Within PBEsol on HSE06 geometries, Zr-site Tc (Tc_Zr) in m-zirconium oxide (charge -3, spin 1, about C1 symmetry, nucleus: Tc with 4 O at 1.98 to 2.13 Å and 2 Zr at 2.71 to 2.75 Å, part of the defect and with the most spin) (remark: not checked against measurements; this charge is never the stable one; the ground state is unsure) is found to have a quadrupole coupling eQVzz/h of ⁹⁹Tc of -23.8 MHz.

Ge-site Tc (Tc_Ge) in tetragonal germanium oxide (charge -1, spin 1, about D2h symmetry, nucleus: Tc with 6 O at 2.00 to 2.01 Å, part of the defect and with the most spin) was studied in r2SCAN on HSE06 geometries (remark: not checked against measurements), where its quadrupole coupling eQVzz/h of ⁹⁹Tc equals -48.1 MHz.